ZnIn₂SnO₆ (R3, No. 146) (temperature: 300, carriers: holes, doping: 19) was studied in DFT (r2SCAN), where its best-to-worst-axis S²σ ratio at 300 K from AMSET, at the hole concentration that maximises the best-axis S²σ equals 1.1, its figure of merit zT at 300 K and optimal hole doping, using an assumed value of κl equals 0.17, its deformation potential constant for holes equals 1.1 eV, its optical dielectric constant (AMSET input) equals 4.4 and its static dielectric constant used in AMSET equals 13.3.